Simulation summary

PBEsol run on substitutional Sn at the Ni site of the Σ5 (310)[001] symmetric tilt grain boundary in CsCl-type NiAl, one solute atom per 0.78 nm² (remark: not checked against measurements) finished: segregation energy at the most stable site, relative to a substitutional site in bulk NiAl (negative = favorable segregation) = -1.79 eV